Calculated properties

WReS3Te (P3m1) (+1.12% shear strain between [0001] and [1-100]) was studied in r2SCAN+D3(BJ), where its calculated band gap equals 0.0 eV.
Within DFT (PBEsol), LaCu2Zn2 (I4/mmm) (+3% biaxial strain in the (110) plane) is found to have a lowest optical phonon at the zone centre (negative if imaginary) of 89.34 cm⁻¹.
ZnCd₄S₂Se₃ (R3m, rhombohedral) ((0001)-plane biaxial strain: -2%) was studied in r2SCAN meta-GGA, where its volume equals 26 Å³ per atom.
Within DFT (PBEsol), CoPdCu2N (P4/mmm) (-1.5% biaxial strain in the (001) plane) is found to have a volume of 11 Å³ per atom.